Computed values

At the DFT (PBEsol) level, tetragonal CrIr₂ (space group I4/mmm) (at the lattice parameters of CrPt₂) shows a mean NN distance of 2.645 Å and an average distance from the Ir site to its 12 nearest neighbors of 2.723 Å. At the DFT (r2SCAN) level, monoclinic CaLaY₂Te₄ (space group P2/m) (+1.6% strain along [001], no Poisson relaxation) shows a mean NN distance of 3.127 Å, a minimum first-shell distance around Y of 3.085 Å and a longest Y bond length in the first coordination shell of 3.165 Å. According to DFT (r2SCAN), NbMoMgC (space group P-3m1) (on the lattice of NbMoInC) has a mean NN distance of 2.349 Å and an average distance from the Mg site to its 12 nearest neighbors of 3.079 Å. At the DFT (r2SCAN) level, cubic SrAlO₃ (space group Pm3̄m) (at the lattice parameters of SrFeO₃) shows a mean NN distance of 2.074 Å and an average distance from the Al site to its 6 nearest neighbors of 1.915 Å.